At the r2SCAN+rVV10 level, the F atom adsorbed on H-terminated Ru(0001) (one H per fcc hollow) (at an adsorbate coverage of 0.99 per square nanometre) (remark: at best metastable, as a reacted form is lower in r2SCAN+rVV10) shows a deformation energy of the surface of 0.33 eV, an interaction energy of the deformed adsorbate and surface of -3.19 eV, a nonlocal dispersion term of the adsorption energy of -0.09 eV, a zero-point energy change on adsorption of 0.05 eV and a highest harmonic wavenumber of the adsorbate of 466 cm-1.
At the r2SCAN+rVV10 level, InCl3 adsorbed on bare NiSi(010), in the setting Pnma, whose b is the shortest axis (coverage 0.89 per nm², intact) (remark: partly dissociated, with a bond stretched by over 18%; the thin slab distorts; the surface is metastable, as it has a lower form; at best metastable, as a reacted form is lower in r2SCAN+rVV10) shows a deformation energy of the surface of 0.25 eV, a deformation energy of the adsorbate of 3.65 eV, an interaction energy of the deformed adsorbate and surface of -7.49 eV, a nonlocal dispersion term of the adsorption energy of -0.57 eV, a zero-point energy change on adsorption of 0.02 eV and a highest harmonic wavenumber of the adsorbate of 427 cm-1.
According to r2SCAN+rVV10, Ga(tBu)3 adsorbed on bare Cu(111) (adsorbed without dissociation, 0.67/nm²) has a deformation energy of the surface of 0.00 eV, a deformation energy of the adsorbate of 0.10 eV, an interaction energy of the deformed adsorbate and surface of -1.21 eV and a nonlocal dispersion term of the adsorption energy of -0.83 eV.
According to r2SCAN+rVV10, SiH3(NMe2) adsorbed on Mo(110), with half a layer of O in threefold hollows (2×1) (adsorbed without dissociation, 0.89/nm²) (remark: at best metastable, as a reacted form is lower in r2SCAN+rVV10) has a deformation energy of the surface of 0.09 eV, a deformation energy of the adsorbate of 0.24 eV, an interaction energy of the deformed adsorbate and surface of -1.34 eV and a nonlocal dispersion term of the adsorption energy of -0.43 eV.
At the r2SCAN+rVV10 level, HCl adsorbed on an α-cristobalite SiO2(101) slab carrying 4.9 Si-H per nm² (adsorbed without dissociation, 0.61/nm²) shows a deformation energy of the surface of 0.02 eV, a deformation energy of the adsorbate of 0.00 eV, an interaction energy of the deformed adsorbate and surface of -0.28 eV, a nonlocal dispersion term of the adsorption energy of -0.10 eV, a zero-point energy change on adsorption of 0.05 eV and a highest harmonic wavenumber of the adsorbate of 2778 cm-1.
At the r2SCAN+rVV10 level, SiCl4 adsorbed on Si(111)-(1×1)-H with monolayer H termination of the top Si atoms (adsorbed without dissociation, 0.87/nm²) shows a deformation energy of the surface of 0.00 eV, a deformation energy of the adsorbate of 0.00 eV, an interaction energy of the deformed adsorbate and surface of -0.26 eV, a nonlocal dispersion term of the adsorption energy of -0.22 eV, a zero-point energy change on adsorption of 0.01 eV and a highest harmonic wavenumber of the adsorbate of 615 cm-1.
At the r2SCAN+rVV10 level, SiMe3(NMe2) adsorbed on bare monoclinic ZrO2(-111) (coverage 0.75 per nm², intact) shows a deformation energy of the surface of 0.18 eV, a deformation energy of the adsorbate of 0.26 eV, an interaction energy of the deformed adsorbate and surface of -1.78 eV and a nonlocal dispersion term of the adsorption energy of -0.56 eV.
At the r2SCAN+rVV10 level, ZrCp(NMe2)3 adsorbed on bare CoSi2(111), ending in a Si-Co-Si trilayer (adsorbed without dissociation, 0.91/nm²) shows a deformation energy of the surface of 0.31 eV, a deformation energy of the adsorbate of 3.69 eV, an interaction energy of the deformed adsorbate and surface of -6.70 eV and a nonlocal dispersion term of the adsorption energy of -1.27 eV.